Computed values

* InGaZnO4 (amorphous), In atom (neighbours O at 2.09, 2.12, 2.19, 2.20 and 2.20 Å; nearest metal Ga at 2.92 Å; 6.23 Å from the defect) at an O vacancy holding one H (charge 0; as H on metal; the missing O was bonded to 1 In, 1 Ga and 1 Zn; nearest metals Ga at 1.8 Å, Zn at 2.1 Å, In at 2.5 Å, Zn at 2.7 Å and Zn at 3.2 Å): HSE06 on r²SCAN geometries (remark: not checked against measurements; a learned potential made the glass; it may ionize in a larger cell; this method's Ga and In couplings were 30 to 70% too small in two measured radicals; the isotropic part lacks core polarization; this form is never the stable one in HSE06) a_iso(¹¹⁵In) 84.0 MHz, ¹¹⁵In A-tensor principal value (smallest by absolute value) 83.0 MHz, principal ¹¹⁵In hyperfine coupling constant of intermediate magnitude 83.0 MHz, A_max(¹¹⁵In) (hyperfine principal value of largest magnitude) 85.0 MHz
* amorphous SiO2 with 4.1 OH per nm², reaction [C8H11O2Si]* + Mo(CO)6 → [C8H11O2Si]Mo(CO)5* + CO at a full inhibitor layer of trimethoxy(phenyl)silane (bound by SiPh(OMe)3 + H* → SiC8H11O2* + CH4O; 2.1 per nm²), 1.45 nm² cell, gas at 10 Pa: transition-state theory on r²SCAN+rVV10 (remark: not checked against measurements; one patch of a glass that a learned potential made; the slab has a lower form; with estimated vibrations) Arrhenius activation energy referenced to the adsorbed state at 250 °C 1.24 eV, base-10 logarithm of the Arrhenius A factor for reaction from the adsorbed precursor state in s⁻¹ at 250 °C 13.1, log10 k_fwd (k_fwd in s⁻¹, adsorbed reactant) at 250 °C 1.1, log10 of the back-reaction rate constant in s⁻¹ at 250 °C 7.9, Ea,des of the gaseous product at 250 °C (Arrhenius) 0.15 eV, base-10 logarithm of the Arrhenius A factor for release of the gaseous product from the surface, in s⁻¹, at 250 °C 13.5